## amorphous SiO2 surface bearing 4.1 OH groups per nm², MoO2Cl2 adsorbed on a full inhibitor layer of hexamethyldisilazane (bound by SiMe3(NHSiMe3) + H* → SiC3H9* + SiC3H11N; 2.8 per nm²), 1.45 nm² slab cell, gas phase at 10 Pa
transition-state theory on ωB97M-V//r2SCAN+rVV10 results
remark: not checked against measurements; one patch of a glass that a learned potential made; the slab has a lower form; with estimated vibrations
log10 of the fractional coverage of physisorbed or chemisorbed intact molecules in equilibrium with the gas at 400 °C, not counting reactions: -9.9

## amorphous Si3N4 with 4.3×10¹⁴ cm⁻² NH2 and 4.3×10¹⁴ cm⁻² NH, bis(ethylcyclopentadienyl)ruthenium adsorbed on a full inhibitor layer of dichlorodimethylsilane (bound by SiMe2Cl2 + H* → SiC2H6Cl* + HCl; 2.6 per nm²), less one molecule per cell,, 1.16 nm² slab cell, gas phase at 10 Pa
transition-state theory on r2SCAN+rVV10 results
remark: not checked against measurements; one patch of a glass that a learned potential made; the slab has a lower form; with estimated vibrations
log10 of the fractional coverage of physisorbed or chemisorbed intact molecules in equilibrium with the gas at 250 °C, not counting reactions: -6.3